Computed values

Calculations on Y on Zr's site next to Y on Zr's site in HfZrO4 [Pc] (polar orthorhombic phase, Hf and Zr in alternate (001) planes, charge 0, atom: Y with 8 O at 2.16 to 3.05 Å, part of the defect) with HSE06 ΔSCF on r2SCAN geometries (remark: such values missed their lab check, which had only other elements) yield an Y 3d core-level shift with respect to Y_Hf in the -1 charge state of 0.12 eV. With r2SCAN ΔSCF, we obtain for a Cu-for-Y substitution (Cu_Y) in cubic yttrium(III) oxide (charge -2, on the Y site with 6 O at 2.25 to 2.33 Å, atom: Y with 6 O at 2.15 to 2.36 Å, 3.5 Å from the defect) (remark: such values missed their lab check, which had only other elements) an Y 3d BE shift referenced to the same crystallographic site in the pristine host of -0.88 eV, an Y 3d core-level shift with respect to the site-averaged pristine bulk value of -0.80 eV, an initial-state component of the yttrium 3d XPS chemical shift, referenced to the same crystallographic site in the defect-free host of -0.85 eV and a screening contribution to the Y 3d binding-energy shift with respect to the corresponding site in the pristine crystal of -0.03 eV.